First-principles data

Crystal, Space group, Case, Theory, Result
Al₂CuPt, No. 187, -, LDA, lowest optical phonon at the zone centre (negative if imaginary) 84.26 cm⁻¹
PtHfSi, No. 216, biaxially strained by -1.2% in the (001) plane, HSE06@PBE, computed smallest direct gap 2.686 eV
TaMo2, I4/mmm, -, r2SCAN, phonon-limited resistivity at 300 K 4.1 μΩ cm
ZnCu, No. 221, lattice parameters set to AuZn values, PBEsol, mean distance to the nearest neighbour 2.709 Å; mean distance from the Cu site to its 8 nearest neighbours 2.709 Å